Calculated properties

Calculations on monoclinic NaLiAs₂Se₄ (Cm, no. 8) with LDA yield an average electron effective mass of 0.10 m_0. With PBE, we obtain for Zr2HfO6 (P-3m1) (at 5 GPa) an average electron effective mass of 0.89 m_0. Calculations on monoclinic SnSiO₄ (P2₁, no. 4) (-1.5% biaxial strain in the (010) plane, other dimensions held) with PBEsol yield an average electron effective mass of 0.51 m_0. Calculations on tetragonal SrMgSe₂ (P4/mmm, no. 123) with PBEsol yield an average electron effective mass of 0.12 m_0. With PBEsol, we obtain for cubic Ba₂YNbO₆ (Fm3̄m, no. 225) (-4.5% uniaxial strain along [111], other dimensions held) an average electron effective mass of 0.60 m_0. With GFN1-xTB (tight binding), we obtain for orthorhombic Si₂CN₄ (Aea2, no. 41) (+1% biaxial strain in the (001) plane) an average electron effective mass of 1.53 m_0. With PBEsol, we obtain for thenardite (Na2SO4) (Fddd) (+1.5% biaxial strain in the (001) plane) an average electron effective mass of 0.53 m_0. Calculations on MgCd2ZnTe4 (Cm) with GLLB-SC yield an average electron effective mass of 0.12 m_0. In experiments on unstrained Cu2O (cuprite, Pn-3m), the electron mass is 0.99 m_e (polaron mass, uncorrected). With LDA, we obtain for cubic Cu₂O (Pn3̄m, no. 224) (+3% shear strain between [001] and [110]) an average electron effective mass of 0.94 m_0. With LDA, we obtain for tetragonal BaSrHf₂O₆ (P4/mmm, no. 123) (at 12 GPa) an average electron effective mass of 0.42 m_0. With PBE, we obtain for orthorhombic SnSi₃O₈ (Immm, no. 71) an average electron effective mass of 0.33 m_0. With PBEsol, we obtain for tetragonal ScInN₂ (P4/nmm, no. 129) an average electron effective mass of 0.31 m_0.